ordered NbMo<sub>2.5</sub>W<sub>2.5</sub> in No. 13, ε<sub>biax</sub> = +0.5% in the (001) plane by DFT-PBEsol → density of states within about 0.4 eV of the Fermi level 0.498 states/eV per atom, energy relative to the unstrained cell 1.287 meV/atom, mean in-plane stress, positive in tension 2.654 GPa
NbSBr2 in C2 by HSE06+D3 → calculated band gap 1.73 eV
BaSr2FeO5 in Immm, spins alternating (110) planes by DFT (r2SCAN) (remark: doubtful) → energy relative to the ferromagnetic start -55.87 meV per Fe atom
C<sub>6</sub>H<sub>8</sub>B<sub>2</sub>O<sub>4</sub> in No. 2, +2.4% (010) biaxial strain, out-of-plane dimension fixed by HSE06+D3 → calculated band gap 4.43 eV
Ta<sub>2</sub>VPd<sub>9</sub> in No. 123 by MVS → magnetic moment 0.27 μB per atom
CrGeO<sub>4</sub> in No. 113 by TPSS → density of states within about 0.4 eV of the Fermi level 0.179 states/eV per atom, spin polarisation near the Fermi level 99.71 %, largest spin moment on one atom 2.040 μB
Fe<sub>3</sub>Ni<sub>2</sub> in No. 123, +1.6% uniaxial strain parallel to [100] by hybrid DFT (HSE06) (remark: doubtful: the cells may be in different spin or electronic states, so their differences needn't come from the stated change) → density of states within about 0.2 eV of the Fermi level 0.422 states/eV per atom, spin polarisation near the Fermi level -56.76 %, largest spin moment on one atom 3.260 μB; vs measured: unstrained Fe0.6Ni0.4 (alloy, Fm-3m): ordered moment = 2.44 μB (polycrystal, for Fe, 298 K, disordered, neutron scattering)
Al<sub>5</sub>GaPN<sub>2</sub>Sb<sub>3</sub> in No. 8 by DFT-PBEsol → formation energy -0.23 eV per atom